Computed values

BaAl2Te4 [No. 125] by r2SCAN+rVV10, averaged at 300 K => average effective mass of holes 0.81 m_e
KTlO [No. 12] by r2SCAN, averaged at 300 K => average effective mass of holes 1.64 m_e
InTeCl [No. 62] by a calculation of effective masses (r2SCAN on HSE06+D3's structure, without spin-orbit coupling) => average effective mass of holes 0.91 m_e, m*_DOS,e 0.26 m_e, electron effective mass in the lightest direction 0.20 m_e, electron effective mass in the heaviest direction 0.33 m_e, CB to CB+1 separation ΔE at the CBM k-point 0.66 eV, m*_DOS,h 2.21 m_e
Tl2Ti4O9 [No. 12] by r2SCAN, averaged at 300 K => average effective mass of holes 4.09 m_e
RbZn4AsP2 [R-3m] by r2SCAN, averaged at 300 K => average effective mass of holes 0.55 m_e
TlAgMgCl6 [No. 149] by r2SCAN, averaged at 300 K => average effective mass of holes 2.69 m_e
CsScCdPo3 [No. 63] by r2SCAN+rVV10, averaged at 300 K => average effective mass of holes 0.32 m_e
CaZn2AsP [No. 62] by r2SCAN, averaged at 300 K => average effective mass of holes 0.40 m_e
CuGa2Si2As5 [C2] by r2SCAN, averaged at 300 K => average effective mass of holes 0.29 m_e
ZnGeSbP [No. 17] by r2SCAN+rVV10, averaged at 300 K => average effective mass of holes 0.35 m_e
KLaHg2Se4 [No. 164] by r2SCAN+rVV10, averaged at 300 K => average effective mass of holes 0.73 m_e
Mn3As2 [Pn-3m] by r2SCAN, averaged at 300 K => average effective mass of holes 1.34 m_e
Si4CH3Br [No. 143] by a calculation of effective masses (r2SCAN on HSE06+D3's structure, without spin-orbit coupling) => average effective mass of holes 0.70 m_e, m*_DOS,e 3.33 m_e, electron effective mass in the lightest direction 0.23 m_e, CB to CB+1 separation ΔE at the CBM k-point 0.80 eV, m*_DOS,h 1.71 m_e, smallest principal effective mass of holes 0.47 m_e
cubic Pb2MgTeO6 by a calculation of effective masses (r2SCAN on HSE06's structure, without spin-orbit coupling) => average effective mass of holes 1.03 m_e, m*_DOS,e 0.51 m_e, electron effective mass in the lightest direction 0.50 m_e, electron effective mass in the heaviest direction 0.50 m_e, CB to CB+1 separation ΔE at the CBM k-point 3.71 eV, m*_DOS,h 2.88 m_e
Cs2TlBiBr6 [No. 225] by r2SCAN+rVV10, averaged at 300 K => average effective mass of holes 0.16 m_e
ilmenite-type NiMnO3 by r2SCAN+U, averaged at 300 K => average effective mass of holes 1.91 m_e